Simulation summary

Within r2SCAN, the (001) surface of Y7Zn2H10 (I4/mmm) is found to have a surface energy γ of 1.49 J/m².